DFT results

We ran DFT (PBE) on Fe$_{5}$B$_{2}$Si (space group I4/mcm) ([001] axis strained uniaxially by -0.75%) and found that its volume is 9.8 Å³ per atom. When Hf4ZrS2Se8 (space group P-3m1) (at 1.5 GPa) is calculated with PBE+D3(BJ), the volume is 22.8 Å³ per atom.